DFT results

Task: estimate the PBEsol ΔSCF on r²SCAN+rVV10 geometries result for a surface Ta atom (bonded to 3 N, and to Cl and Hf of the adsorbate; level with the adsorbate-free surface's top heavy atom; one of 2 alike) beside reacted HfCl4 (split into Cl2Hf (on Ta) and 2 × Cl (on Ta)) on bare θ-TaN(0001), ending in Ta (at a coverage of 1.12/nm²) (remark: its lab check passed, but had no case like this; the surface is metastable, as it has a lower form; other products may be lower).
Answer: core-level Ta 4f7/2 binding-energy shift (relative to the substrate's own line) -0.90 eV